DFT results

| Crystal | Symmetry | Theory | Remark | Formation energy [eV/atom] |
|---|---|---|---|---|
| Sr3CoC3P2N | Pm | HSE06 | - | -0.28 |
| Ni2N | P42/mnm | MACE-MPA-0 (machine-learned potential) | - | 0.11 |
| MgCdTeSe | P4/mmm | HSE06 | doubtful: it includes the strain energy of another functional's geometry | -0.77 |
| Y4Rh3Pt | P4/mmm | PBEsol | - | -0.90 |
| LaIn2 | Cmmm | HSE06 | - | -0.65 |
| ZrPt2S2Se4 | Cm | r2SCAN+rVV10 | doubtful: it includes the strain energy of another functional's geometry | -0.84 |
| MnNi6Zn | P4/mmm | PBEsol | - | -0.11 |
| NbWCu2Al4 | C2 | r2SCAN+SOC | doubtful: it includes the strain energy of another functional's geometry | -0.11 |
| Eu2CuAu3Ge4 | C222 | BEEF-vdW | doubtful: it includes the strain energy of another functional's geometry | -0.40 |
| Sc2Rh4ZnPb | R-3m | HSE06 | - | -0.96 |
| Ir3RuS8 | R-3 | r2SCAN | - | -0.47 |
| Cd4SSe2Te | P-4m2 | MACE-MPA-0+D3(BJ) (machine-learned potential) | - | -0.54 |
| WHfSiGe3 | C2 | RPA@r2SCAN | - | -0.14 |
| Sn2ZrS4Se2 | C2/m | PET-OMAD-S (machine-learned potential) | doubtful: it includes the strain energy of another functional's geometry | -0.71 |
| BaAuP | I-4m2 | PET-OMat-S (machine-learned potential) | - | -0.82 |
| Sr2ZrPd3Sb4 | P-4m2 | HSE06 | - | -0.94 |
| Pd2Pt2Ni7 | C2/m | r2SCAN | doubtful: it includes the strain energy of another functional's geometry | -0.03 |
| InScN2 | P3m1 | SevenNet-l3i5 (machine-learned potential) | - | -0.80 |
| CaFeSi2 | Cmcm | PET-OMat-S (machine-learned potential) | - | -0.37 |
| Pb2Hg2S3Te | Pmmm | SevenNet-l3i5 (machine-learned potential) | - | -0.24 |
| NaLi2Rh3O6 | R-3 | PBEsol | - | -1.17 |
| TaSnSi6C4Ge4 | Amm2 | optB86b-vdW | doubtful: it includes the strain energy of another functional's geometry | 0.32 |
| HHgOF | Pmn21 | SevenNet-0 (machine-learned potential) | - | -1.04 |
| Ta3CrW2C3 | P3m1 | WC | doubtful: it includes the strain energy of another functional's geometry | -0.38 |